formula  case  functional  remark  transition level above valence band of amorphous InGaZnO4 (+2/+1) [eV]
interstitial-type O defect near the boundary of non-crystalline Al2O3 on non-crystalline InGaZnO4  0.9 Å into the amorphous Al2O3 from interface 2, bonded to 2 O at charge +2, bonded to 3 Al at charge -2  HISS  one site in one model; the glass itself may hold the carrier; its depth differs with its charge; the same calculation in HSE06 missed its lab check  0.53
substitutional nitrogen (N_O) near the interface in an amorphous SiO2-on-InGaZnO4 stack, both layers amorphous  6.3 Å into the amorphous InGaZnO4 from interface 2  r2SCAN  one site in one model; a metastable level in HSE06; the glass itself may hold the carrier; includes a wider rearrangement of the stack; the same calculation in HSE06 missed its lab check  1.43